Computed values

## non-crystalline In–Ga–Zn oxide with [In]:[Ga]:[Zn] = 2:1:1, Zn atom (bonded to 4 O at 1.93 to 2.02 Å), non-defective cell, melt-quench realization 5
r²SCAN results
remark: such values missed their lab check; a learned potential made the glass
⁶⁷Zn quadrupolar coupling constant C_Q: -18.0 MHz
quadrupolar asymmetry parameter ηQ: 0.39

## amorphous In-Ga-Zn oxide (In:Ga:Zn = 5:1:3), Zn atom (bonded to 4 O at 1.93 to 2.06 Å), defect-free, quenched sample 4
r²SCAN results
remark: such values missed their lab check; a learned potential made the glass
⁶⁷Zn quadrupolar coupling constant C_Q: -23.7 MHz
quadrupolar asymmetry parameter ηQ: 0.48

## low-density non-crystalline InGaZnO4 (mass density 4.75 g/cm³), Zn atom (neighbours O at 1.90, 1.91 and 1.97 Å; H at 1.78 Å; nearest metal Zn at 2.78 Å; 1.78 Å from the defect) at an O vacancy holding one H (charge +1; as H on metal; the missing O was bonded to 1 In and 3 Zn; nearest metals Zn at 1.9 Å, In at 1.9 Å, Zn at 2.0 Å, Zn at 3.1 Å and Zn at 3.2 Å)
LAK on r²SCAN geometries results
remark: such values missed their lab check; a learned potential made the glass
⁶⁷Zn quadrupolar coupling constant C_Q: 25.7 MHz
quadrupolar asymmetry parameter ηQ: 0.47

## non-crystalline In–Ga–Zn oxide with [In]:[Ga]:[Zn] = 4:2:3, Zn atom (bonded to 4 O; 2.45 Å from the defect) at interstitial H (charge -1; as H on metal; nearest metals Zn at 1.7 Å, In at 2.0 Å, Zn at 2.4 Å, Ga at 3.2 Å and In at 3.2 Å)
r²SCAN results
remark: such values missed their lab check; a learned potential made the glass; usually not the lowest form at this charge
⁶⁷Zn quadrupolar coupling constant C_Q: 24.4 MHz
quadrupolar asymmetry parameter ηQ: 0.66

## non-crystalline In–Ga–Zn oxide with [In]:[Ga]:[Zn] = 2:1:2, Zn atom (with a share of the trapped electrons; neighbours O at 1.94, 2.01 and 2.03 Å; nearest metal In at 2.53 Å; 4.33 Å from the defect) at interstitial H (charge -1; as a hydroxyl; nearest metals Zn at 2.6 Å, In at 2.7 Å, In at 2.7 Å, Zn at 2.9 Å and In at 2.9 Å)
r²SCAN results
remark: such values missed their lab check; a learned potential made the glass; it may ionize in a larger cell; metals trap two of the electrons, and in HSE06 such forms are almost never as stable as charge +1
⁶⁷Zn quadrupolar coupling constant C_Q: 15.8 MHz
quadrupolar asymmetry parameter ηQ: 0.41

## non-crystalline In-Zn oxide of metal composition In:Zn = 1:1, Zn atom (bonded to 4 O; 3.18 Å from the defect) at an O vacancy holding one H (charge +1; as H on metal; the missing O was bonded to 3 In and 1 Zn; nearest metals Zn at 2.0 Å, In at 2.2 Å, In at 2.2 Å, In at 2.7 Å and Zn at 3.3 Å)
LAK on r²SCAN geometries results
remark: such values missed their lab check; a learned potential made the glass
⁶⁷Zn quadrupolar coupling constant C_Q: -16.9 MHz

## amorphous In-Ga-Zn oxide (In:Ga:Zn = 1:3:6), Zn atom (bonded to 4 O; 3.31 Å from the defect) at interstitial H (charge -1; as H on metal; nearest metals Zn at 1.7 Å, Zn at 1.7 Å, Zn at 2.9 Å, Ga at 3.0 Å and Zn at 3.3 Å)
LAK on r²SCAN geometries results
remark: such values missed their lab check; a learned potential made the glass; usually not the lowest form at this charge; includes a lasting rearrangement of the glass
⁶⁷Zn quadrupolar coupling constant C_Q: 27.8 MHz

## non-crystalline In–Ga–Zn oxide with [In]:[Ga]:[Zn] = 1:1:2, Zn atom (bonded to 5 O at 1.92 to 2.44 Å), non-defective cell, melt-quench realization 2
r²SCAN with semicore states results
remark: such values missed their lab check; a learned potential made the glass
⁶⁷Zn quadrupolar coupling constant C_Q: 21.9 MHz